First-principles data

1. rhombohedral Sn2NaRbO3 (R32): HSE06 under pressure (with r2SCAN's cells and pressures) derivative of the minimum direct HSE06 bandgap with respect to ln V 2.81 eV
2. monoclinic MnCu2SiSe4 (Pc): r2SCAN+rVV10 volume per atom 21.4 Å^3/atom
3. orthorhombic MnCs2F5 (Cmc21): r2SCAN+U+rVV10 volume per atom 21.0 Å^3/atom
4. monoclinic Y3SbSe6 (C2/m): r2SCAN+rVV10 net magnetic moment μ 0.00 μB/atom